DFT results

compound	symmetry	method	mean Ru spin magnetic moment including the spin polarization it induces [μB]
Rb2Zn3RuF12	R-3m	r²SCAN	2